Computed values

Formula, Space group, Case, Theory, Remark, Result
Sn₃Si₂GeO₁₂, "P2, #3", under 10 GPa, GGA-PBE, doubtful, lattice constant c 7.665 Å
Ba2TiSnO6, Pmm2, -, GGA-PBE, -, volume 14.0 Å³ per atom
L11 PtCu, "R3̄m, #166", -, GGA-PBE, doubtful: it includes the strain energy of another functional's geometry, energy relative to the P3m1 structure -57.59 meV/atom
WMo₃S₈, "P6̄m2, #187", -, r²SCAN, -, hole mass (harmonic mean over directions) 0.690 m_e